First-principles data

- RhAg4 (space group P-1), on the lattice of CoAg4: PBE density of states within about 0.4 eV of the Fermi level 0.538 states/eV per atom
- pyrite-type PtSb2: PBEsol density of states within about 0.4 eV of the Fermi level 0.174 states/eV per atom
- ordered PdTe0.5Se1.5 (space group P21, no. 4), -0.5% uniaxial strain along [001]: PBEsol density of states within about 0.4 eV of the Fermi level 0.562 states/eV per atom, energy relative to the unstrained cell 0.105 meV/atom, uniaxial stress, positive in tension -0.325 GPa
- Pt8GeSi7 (space group Pm), -2.4% biaxial strain in the (001) plane: PBE density of states within about 0.4 eV of the Fermi level 0.264 states/eV per atom, energy relative to the unstrained cell 15.43 meV/atom, mean in-plane stress, positive in tension -6.313 GPa
- BiInSe (space group P3m1, no. 156), +1.6% biaxial strain in the (0001) plane: LDA density of states within about 0.4 eV of the Fermi level 0.527 states/eV per atom
- MoNbO8V2 (space group Cmmm, no. 65), +2% biaxial strain in the (100) plane: PBE density of states within about 0.4 eV of the Fermi level 0.525 states/eV per atom, spin polarisation near the Fermi level 69.30 %, largest spin moment on one atom 1.525 μB, energy relative to the unstrained cell 11.11 meV/atom, mean in-plane stress, positive in tension 8.031 GPa
- C5GeSi6 (space group Cm, no. 8), at 8 GPa: PBE density of states within about 0.4 eV of the Fermi level 0.088 states/eV per atom
- Co3Pd (space group Imm2, no. 44), no spin: LAK (remark: doubtful) density of states within about 0.4 eV of the Fermi level 2.572 states/eV per atom
- Al6Ni2PtRh3 (space group P4mm, no. 99), -1.5% biaxial strain in the (001) plane: r²SCAN+rVV10 density of states within about 0.4 eV of the Fermi level 0.351 states/eV per atom, energy relative to the unstrained cell 2.341 meV/atom, mean in-plane stress, positive in tension -2.070 GPa
- HfMoN2 (space group P-6, no. 174), +3% uniaxial strain along [0001]: WC density of states within about 0.4 eV of the Fermi level 0.212 states/eV per atom, energy relative to the unstrained cell 16.39 meV/atom, uniaxial stress, positive in tension 14.72 GPa
- ordered TiGe0.25Si1.75 (space group C2, no. 5), +1.5% uniaxial strain along [001]: PBEsol density of states within about 0.4 eV of the Fermi level 0.366 states/eV per atom, energy relative to the unstrained cell 3.641 meV/atom, uniaxial stress, positive in tension 5.605 GPa
- Fe3Ni5Pt4 (space group Pmmm, no. 47), -1.2% uniaxial strain along [001]: LDA density of states within about 0.4 eV of the Fermi level 0.994 states/eV per atom, spin polarisation near the Fermi level -48.48 %, largest spin moment on one atom 2.926 μB
- Hf2O8VW (space group Cmmm, no. 65), +1% biaxial strain in the (100) plane: PBEsol density of states within about 0.4 eV of the Fermi level 0.497 states/eV per atom, spin polarisation near the Fermi level 59.42 %, largest spin moment on one atom 1.716 μB, energy relative to the unstrained cell 3.694 meV/atom, mean in-plane stress, positive in tension 4.890 GPa
- HfNbO7Y2 (space group Cm, no. 8): r2SCAN density of states within about 0.4 eV of the Fermi level 0.148 states/eV per atom
- tetragonal Ta (space group P42/mnm, no. 136): PBE density of states within about 0.4 eV of the Fermi level 0.884 states/eV per atom
- W3NbS4Te4 (space group Pm): PBE+D3(BJ) density of states within about 0.4 eV of the Fermi level 0.345 states/eV per atom